Crystal & Symmetry & Case & Theory & Remark & Result \\
\hline
GeSi4C5 & P3m1 & Ga substituting for Ge, 1 in 4 & PET-MAD-S 1.6 (machine-learned potential) & - & substitution energy 0.45 eV \\
ordered InSe0.5S0.5 & No. 160 & freestanding sheet, 1 layer & PBE+D3(BJ) & - & calculated band gap 1.77 eV \\
CuO & P42/mmc & H substituting for O, 1 in 16 & WC & - & density of states within about 0.4 eV of the Fermi level 0.519 states/eV per atom \\
ordered CdS0.75Se0.25 & No. 156 & neutral interstitial Cu, 32-atom cell, from the pure elements & PBE+D3 & doubtful: it includes the strain energy of another functional's geometry & defect formation energy 1.94 eV \\